Calculated properties

Sc6PtSe2 (space group P-62m, #189) by MACE-MPA-0 (machine-learned potential) → E_form -1.0 eV per atom
germanium diselenide (GeSe2) (space group P3_121, #152) by AM05 (remark: doubtful: it includes the strain energy of another functional's geometry) → E_form -0.2 eV per atom [experiment: GeSe2 (phase not stated): formation enthalpy = -0.32198 eV/atom (298.15 K)]